Compound & Symmetry & Functional & Result \\
\hline
Sr₃Mg₇Pt₄ intermetallic & No. 12 & r²SCAN & interband part of Im ε(ω) at a photon energy of 3 eV 6.7; interband part of Im ε(ω) at a photon energy of 5 eV 3.1 \\
Zr₄W₃ intermetallic & No. 191 & r²SCAN & interband part of Im ε(ω) at a photon energy of 0.5 eV 72; interband part of Im ε(ω) at a photon energy of 0.75 eV 47; interband part of Im ε(ω) at a photon energy of 1 eV 45; interband part of Im ε(ω) at a photon energy of 1.25 eV 49; interband part of Im ε(ω) at a photon energy of 1.5 eV 38; interband part of Im ε(ω) at a photon energy of 2 eV 31 \\
Sc₅Ga₂Sn₂ intermetallic & No. 64 & r²SCAN & interband part of Im ε(ω) at a photon energy of 0.5 eV 52; interband part of Im ε(ω) at a photon energy of 0.75 eV 43; interband part of Im ε(ω) at a photon energy of 1 eV 41; interband part of Im ε(ω) at a photon energy of 1.25 eV 33; interband part of Im ε(ω) at a photon energy of 1.5 eV 23; interband part of Im ε(ω) at a photon energy of 2 eV 12 \\
scandium ruthenium arsenide ScRuAs & No. 189 & r²SCAN & interband part of Im ε(ω) at a photon energy of 3 eV 20; interband part of Im ε(ω) at a photon energy of 5 eV 7.7 \\
Y2Ag2Zn3 & C2/m & r²SCAN & interband part of Im ε(ω) at a photon energy of 0.5 eV 103; interband part of Im ε(ω) at a photon energy of 0.75 eV 72; interband part of Im ε(ω) at a photon energy of 1 eV 47; interband part of Im ε(ω) at a photon energy of 1.25 eV 30; interband part of Im ε(ω) at a photon energy of 1.5 eV 22; interband part of Im ε(ω) at a photon energy of 2 eV 12 \\
WRh2Pt & I4/mmm & r²SCAN & interband part of Im ε(ω) at a photon energy of 3 eV 36; interband part of Im ε(ω) at a photon energy of 5 eV 7.7 \\
yttrium magnesium arsenide Y₆Mg₂₃As & No. 225 & r²SCAN & interband part of Im ε(ω) at a photon energy of 3 eV 7.6; interband part of Im ε(ω) at a photon energy of 5 eV 3.1 \\
Y4ZnSe2 & C2/m & r2SCAN+rVV10 & interband part of Im ε(ω) at a photon energy of 3 eV 5.8; interband part of Im ε(ω) at a photon energy of 5 eV 7.1 \\
SrPdCu2Si & Imm2 & r²SCAN & interband part of Im ε(ω) at a photon energy of 3 eV 7.6; interband part of Im ε(ω) at a photon energy of 5 eV 5.8 \\
Mg₆Al₇ intermetallic & No. 166 & r²SCAN & interband part of Im ε(ω) at a photon energy of 3 eV 6.7; interband part of Im ε(ω) at a photon energy of 5 eV 1.4 \\
barium silver arsenide BaAg₂As₂ & No. 139 & r²SCAN & interband part of Im ε(ω) at a photon energy of 3 eV 11; interband part of Im ε(ω) at a photon energy of 5 eV 8.6 \\
indium tin arsenide In₂SnAs₃ & No. 44 & r2SCAN+rVV10 & interband part of Im ε(ω) at a photon energy of 3 eV 10; interband part of Im ε(ω) at a photon energy of 5 eV 10 \\